Calculated properties

SevenNet-0 (machine-learned potential) run on SiPd2 (#139) (remark: doubtful: it relaxed to a cell whose proportions differ from the given one's by over 8%) finished: bulk modulus = 160 GPa
r2SCAN run on MnRu2Sb (Fm-3m) finished: bulk modulus = 213 GPa
r2SCAN run on PdIn2 (#225) finished: bulk modulus = 89 GPa
r2SCAN run on ScCu2Zn (P4/mmm) finished: bulk modulus = 109 GPa
SevenNet-0 (machine-learned potential) run on lithium gallium selenide (#115) finished: bulk modulus = 34 GPa
SevenNet-0+D3(BJ) (machine-learned potential) run on ScOCl (Pmmn) finished: bulk modulus = 44 GPa
PBEsol run on Sc2CuGe3 (#187) finished: bulk modulus = 95 GPa
PET-MAD-S 1.6 (machine-learned potential) run on Pb4SrTe5 (R-3m) finished: bulk modulus = 38 GPa
SevenNet-0 (machine-learned potential) run on SrAg3Al2 (#191) finished: bulk modulus = 60 GPa
PBEsol run on LiNbRhTl (#216) finished: bulk modulus = 150 GPa
MACE-MPA-0 (machine-learned potential) run on Cs3PbSb3 (#8) finished: bulk modulus = 15 GPa
SevenNet-0 (machine-learned potential) run on Co2PtAl3 (P3m1) finished: bulk modulus = 139 GPa
r2SCAN run on SrPdAs2O6 (#160) finished: bulk modulus = 68 GPa
SevenNet-l3i5 (machine-learned potential) run on Ti5CuAl4 (#123) finished: bulk modulus = 108 GPa
PET-MAD-S 1.6 (machine-learned potential) run on Ti2ZrTaW4Si4 (#38), cell parameters taken from Hf2ZrTaW4Si4 finished: bulk modulus = 176 GPa
r2SCAN run on strontium orthosilicate (#139) finished: bulk modulus = 141 GPa
MACE-MPA-0 (machine-learned potential) run on Hf3Ta3In2 (#107) finished: bulk modulus = 118 GPa
LDA run on Sc2FeAlC (P4/mmm) finished: bulk modulus = 145 GPa
PBEsol run on Co3PdNi2 (#10) finished: bulk modulus = 226 GPa
r2SCAN run on Hf2Ag (#65) finished: bulk modulus = 115 GPa
r2SCAN run on scheelite-type barium tungstate, C2/c symmetry prior to optimization (remark: doubtful: a label or description may not fit the structure that was computed) finished: bulk modulus = 64 GPa [measured: bulk modulus = 57 GPa]
PBEsol run on Ti2Co3Al (#123) finished: bulk modulus = 180 GPa
PET-OMat-S (machine-learned potential) run on Fe7Pt (#47), cell parameters taken from Fe7Ni finished: bulk modulus = 24 GPa
PET-OMat-S (machine-learned potential) run on RbMnBiCl6 (#149) finished: bulk modulus = 14 GPa
MACE-MPA-0 (machine-learned potential) run on Ti3CrC4 (#65) finished: bulk modulus = 272 GPa
PBEsol run on Ga13C2 (#166) finished: bulk modulus = 73 GPa
PET-OMAD-S (machine-learned potential) run on Mg3STe2 (#44) finished: bulk modulus = 40 GPa
PBEsol run on TaMoSi2C4 (#156) finished: bulk modulus = 214 GPa
PBEsol run on SrVF6 (#225) finished: bulk modulus = 53 GPa
r2SCAN run on CaCu2AsSb (P3m1) finished: bulk modulus = 64 GPa
MACE-MPA-0 (machine-learned potential) run on GaAl3P3Bi (#160) finished: bulk modulus = 75 GPa
PBEsol run on Ti2Cu7 (#69), cell parameters taken from Ti2Co7 finished: bulk modulus = 239 GPa